First-principles data

Within HSE06 at r2SCAN's lattice, N on C's site in 4H-SiC (P63mc) (4H polytype, charge +1, C3v symmetry) is found to have an average N–Si bond length over 4 bonds to the defect N of 1.908 angstrom.
Within PBEsol at r2SCAN's lattice, a N_Si center in Si (charge +1, Td symmetry) is found to have an average N–Si bond length (4 bonds of the defect N, 64-site supercell, single k-point) of 2.028 angstrom.